DFT results

compound	space group	method	result
ZrTiFe2	#225	r2SCAN	ε2^inter(3 eV) 15; ε2^inter(5 eV) 11
Ca2IrIn3	#194	r2SCAN	ε2^inter(3 eV) 11; ε2^inter(5 eV) 7.4
YMg2Au3	P-3m1	r2SCAN	ε2^inter(0.5 eV) 137; ε2^inter(0.75 eV) 57; ε2^inter(1 eV) 39; ε2^inter(1.25 eV) 27; ε2^inter(1.5 eV) 17; ε2^inter(2 eV) 8.4
La2Mg3Cu2	#12	r2SCAN	ε2^inter(3 eV) 7.5; ε2^inter(5 eV) 5.3
Pd6CuZn	#123	r2SCAN	ε2^inter(3 eV) 8.5; ε2^inter(5 eV) 6.5
ZrBi3	Cmcm	r²SCAN+rVV10	ε2^inter(3 eV) 20; ε2^inter(5 eV) 8.6
Fe2Rh	#164	r2SCAN	ε2^inter(3 eV) 22; ε2^inter(5 eV) 7.0
BaNi2Ir	#166	r2SCAN	ε2^inter(0.5 eV) 27; ε2^inter(0.75 eV) 27; ε2^inter(1 eV) 25; ε2^inter(1.25 eV) 32; ε2^inter(1.5 eV) 34; ε2^inter(2 eV) 18